Computed values

Sn6SiO8 (F-43m) | hybrid DFT (HSE06) | E<sub>f</sub>: -1.54 eV per atom
BaPd2Au3 (P6/mmm), (30-31) surface | DFT (r2SCAN) | γ<sub>surf</sub>: 1.04 J/m^2
YNi<sub>47</sub>Cu<sub>16</sub> (I4/mmm) | DFT (r2SCAN) | E<sub>f</sub>: 0.06 eV per atom
SrMg9Ag2 (I41/amd), (210) surface | the study of adsorption in BEEF-vdW (on RPBE's structures) | standard deviation σ<sub>BEEF</sub> of the binding energy of adsorbed OH: 0.37 eV | standard deviation of the chlorine adsorption energy over the BEEF-vdW ensemble: 0.29 eV | BEEF-vdW ensemble spread of the difference between the Cl* and OH* binding energies: 0.12 eV
Ag1 La3 S7 Sn1 (P6_3) | DFT (r2SCAN) | calculated band gap: 2.40 eV
spinel ZnGa<sub>2</sub>O<sub>4</sub> | r2SCAN+rVV10 | magnetic moment per atom: 0.00 μB per atom
PbErCuSe3 (Pnma) | HSE06 with spin-orbit coupling where it matters, at 300 K (remark: without spin-orbit coupling) | HSE06 hole DOS mass: 2.00 m_e
MgTaRh<sub>2</sub> (P4/mmm) | DFT (r2SCAN) | E<sub>f</sub>: -0.60 eV per atom